With AM05, we obtain for tetragonal ordered Zr0.5Ti0.5O2 (I-4m2, No. 119) an average volume per atom of 12.8 Å^3/atom.
Calculations on orthorhombic Ta2HfSi6 (C222, No. 21) with DFT (PBE) yield an average volume per atom of 15.1 Å^3/atom.